Computed values

Compound	Symmetry	Functional	Result
monoclinic La6Ge2AsTe3	C2/m, monoclinic	r2SCAN+rVV10	V_zz(Ge) 1.19 ×10²¹ V/m²; (V_xx − V_yy)/V_zz at the Ge site 0.18; absolute value of the nuclear quadrupole coupling constant of germanium 5.64 MHz; highest-frequency Ge NQR line 0.938 MHz; V_zz(As) 1.35 ×10²¹ V/m²; (V_xx − V_yy)/V_zz at the As site 0.68
tetragonal MoPt12In3	P4/mmm, tetragonal	DFT (r2SCAN)	V_zz(Mo) -0.62 ×10²¹ V/m²; (V_xx − V_yy)/V_zz at the Mo site 0.00; absolute value of the nuclear quadrupole coupling constant of molybdenum 0.329 MHz; highest-frequency Mo NQR line 0.099 MHz
NaCoPO4	P21/c	r2SCAN+U	V_zz(Na) -1.00 ×10²¹ V/m²; (V_xx − V_yy)/V_zz at the Na site 0.70; absolute value of the nuclear quadrupole coupling constant of sodium 2.51 MHz; highest-frequency Na NQR line 1.36 MHz; V_zz(Co) -0.82 ×10²¹ V/m²; (V_xx − V_yy)/V_zz at the Co site 0.33
C2H6N2O	P212121	r2SCAN+rVV10	V_zz(O) 20.3 ×10²¹ V/m²; (V_xx − V_yy)/V_zz at the O site 0.75; absolute value of the nuclear quadrupole coupling constant of oxygen 12.6 MHz; highest-frequency O NQR line 3.47 MHz
monoclinic Ra3Mg2Sb4	C2/m, monoclinic	r2SCAN+rVV10	V_zz(Mg) 0.52 ×10²¹ V/m²; (V_xx − V_yy)/V_zz at the Mg site 0.76; absolute value of the nuclear quadrupole coupling constant of magnesium 2.51 MHz; highest-frequency Mg NQR line 0.690 MHz
Mg2MoRh3	P4/mmm	DFT (r2SCAN)	V_zz(Mg) -0.04 ×10²¹ V/m²; (V_xx − V_yy)/V_zz at the Mg site 0.00; absolute value of the nuclear quadrupole coupling constant of magnesium 0.203 MHz; highest-frequency Mg NQR line 0.061 MHz; V_zz(Mo) 2.00 ×10²¹ V/m²; (V_xx − V_yy)/V_zz at the Mo site 0.00
monoclinic InVSbO6	C2/c, monoclinic	r2SCAN+U	V_zz(In) 5.97 ×10²¹ V/m²; (V_xx − V_yy)/V_zz at the In site 0.80; absolute value of the nuclear quadrupole coupling constant of indium 111 MHz; highest-frequency In NQR line 17.6 MHz; V_zz(V) 6.82 ×10²¹ V/m²; (V_xx − V_yy)/V_zz at the V site 0.05
hexagonal Zr4InSnC2	P-6m2, hexagonal	DFT (r2SCAN)	V_zz(In) -26.3 ×10²¹ V/m²; (V_xx − V_yy)/V_zz at the In site 0.00; absolute value of the nuclear quadrupole coupling constant of indium 490 MHz; highest-frequency In NQR line 81.7 MHz; V_zz(Sn) -32.3 ×10²¹ V/m²; (V_xx − V_yy)/V_zz at the Sn site 0.00
monoclinic RhGeSb	P21/c, monoclinic	DFT (r2SCAN)	V_zz(Sb) -10.8 ×10²¹ V/m²; (V_xx − V_yy)/V_zz at the Sb site 0.62; absolute value of the nuclear quadrupole coupling constant of antimony 142 MHz; highest-frequency Sb NQR line 40.1 MHz
trigonal U2PH2Se	P-3m1, trigonal	DFT (r2SCAN)	V_zz(Se) 3.13 ×10²¹ V/m²; (V_xx − V_yy)/V_zz at the Se site 0.00
orthorhombic MnFeGe	Pnma, orthorhombic	DFT (r2SCAN)	V_zz(Ge) -6.19 ×10²¹ V/m²; (V_xx − V_yy)/V_zz at the Ge site 0.81; absolute value of the nuclear quadrupole coupling constant of germanium 29.3 MHz; highest-frequency Ge NQR line 4.62 MHz
BaPt(PO4)2	C2/m	DFT (r2SCAN)	V_zz(Ba) -15.2 ×10²¹ V/m²; (V_xx − V_yy)/V_zz at the Ba site 0.19; absolute value of the nuclear quadrupole coupling constant of barium 86.5 MHz; highest-frequency Ba NQR line 43.5 MHz; V_zz(P) -2.64 ×10²¹ V/m²; (V_xx − V_yy)/V_zz at the P site 0.13
monoclinic Sr2CdRuO6	C2/m, monoclinic	DFT (r2SCAN)	V_zz(Sr) -4.46 ×10²¹ V/m²; (V_xx − V_yy)/V_zz at the Sr site 0.66; absolute value of the nuclear quadrupole coupling constant of strontium 32.9 MHz; highest-frequency Sr NQR line 5.29 MHz; V_zz(Cd) -2.52 ×10²¹ V/m²; (V_xx − V_yy)/V_zz at the Cd site 0.09
SrCu5Al7	Imm2	DFT (r2SCAN)	V_zz(Sr) -0.50 ×10²¹ V/m²; (V_xx − V_yy)/V_zz at the Sr site 0.89; absolute value of the nuclear quadrupole coupling constant of strontium 3.70 MHz; highest-frequency Sr NQR line 0.575 MHz
monoclinic Sc6C2AsS3	C2/m, monoclinic	DFT (r2SCAN)	V_zz(C) -0.41 ×10²¹ V/m²; (V_xx − V_yy)/V_zz at the C site 0.26; V_zz(As) 0.68 ×10²¹ V/m²; (V_xx − V_yy)/V_zz at the As site 0.17; absolute value of the nuclear quadrupole coupling constant of arsenic 5.11 MHz; highest-frequency As NQR line 2.57 MHz
trigonal Pt3Rh2Se10	P-3m1, trigonal	r2SCAN+rVV10	V_zz(Rh) 2.60 ×10²¹ V/m²; (V_xx − V_yy)/V_zz at the Rh site 0.00
trigonal K3Mo(PO4)2	P-3m1, trigonal	r2SCAN+U	V_zz(Mo) 0.35 ×10²¹ V/m²; (V_xx − V_yy)/V_zz at the Mo site 0.21; absolute value of the nuclear quadrupole coupling constant of molybdenum 0.189 MHz; highest-frequency Mo NQR line 0.056 MHz; V_zz(P) -3.70 ×10²¹ V/m²; (V_xx − V_yy)/V_zz at the P site 0.00
YAgAl	C2/m	DFT (r2SCAN)	V_zz(Y) 2.61 ×10²¹ V/m²; (V_xx − V_yy)/V_zz at the Y site 0.83; V_zz(Ag) 5.82 ×10²¹ V/m²; (V_xx − V_yy)/V_zz at the Ag site 0.15; V_zz(Al) 1.86 ×10²¹ V/m²; (V_xx − V_yy)/V_zz at the Al site 0.00
monoclinic Li2Fe(AsO4)(CO3)	P21/m, monoclinic	r2SCAN+U	V_zz(Li) 0.12 ×10²¹ V/m²; (V_xx − V_yy)/V_zz at the Li site 0.79; absolute value of the nuclear quadrupole coupling constant of lithium 0.116 MHz; highest-frequency Li NQR line 0.064 MHz; V_zz(Fe) 3.17 ×10²¹ V/m²; (V_xx − V_yy)/V_zz at the Fe site 0.54
NaLiPb2Cl6	R3	r2SCAN+rVV10	V_zz(Na) 0.23 ×10²¹ V/m²; (V_xx − V_yy)/V_zz at the Na site 0.00; absolute value of the nuclear quadrupole coupling constant of sodium 0.574 MHz; highest-frequency Na NQR line 0.287 MHz; V_zz(Li) 0.019 ×10²¹ V/m²; (V_xx − V_yy)/V_zz at the Li site 0.00
hexagonal K2Ag	P6/mmm, hexagonal	DFT (r2SCAN)	V_zz(K) -0.58 ×10²¹ V/m²; (V_xx − V_yy)/V_zz at the K site 0.00; absolute value of the nuclear quadrupole coupling constant of potassium 0.839 MHz; highest-frequency K NQR line 0.419 MHz; V_zz(Ag) 0.30 ×10²¹ V/m²; (V_xx − V_yy)/V_zz at the Ag site 0.00
monoclinic LiSrInO3	P21/m, monoclinic	DFT (r2SCAN)	V_zz(Li) 0.058 ×10²¹ V/m²; (V_xx − V_yy)/V_zz at the Li site 0.65; absolute value of the nuclear quadrupole coupling constant of lithium 0.056 MHz; highest-frequency Li NQR line 0.030 MHz; V_zz(Sr) -5.10 ×10²¹ V/m²; (V_xx − V_yy)/V_zz at the Sr site 0.06
hexagonal Hf6ZnBi2	P-62m, hexagonal	DFT (r2SCAN)	V_zz(Zn) -5.92 ×10²¹ V/m²; (V_xx − V_yy)/V_zz at the Zn site 0.00; absolute value of the nuclear quadrupole coupling constant of zinc 17.5 MHz; highest-frequency Zn NQR line 5.24 MHz; V_zz(Bi) 6.12 ×10²¹ V/m²; (V_xx − V_yy)/V_zz at the Bi site 0.00
orthorhombic EuReO4	Cmcm, orthorhombic	DFT (r2SCAN)	V_zz(Re) 9.50 ×10²¹ V/m²; (V_xx − V_yy)/V_zz at the Re site 0.06; absolute value of the nuclear quadrupole coupling constant of rhenium 446 MHz; highest-frequency Re NQR line 134 MHz